crystal  space group  method  mean atomic volume of the structure optimised with a machine-learned potential and not with DFT [Å³/atom]  MLIP formation energy (MLIP-relaxed structure, no DFT relaxation) [eV/atom]  MLP-predicted formation energy with respect to competing phases for a structure relaxed by the MLP only, without DFT [meV per atom]
Hf2IrZn  Fm-3m  a learned potential, on a structure that the potential relaxed and DFT didn't  17.62  -0.563  70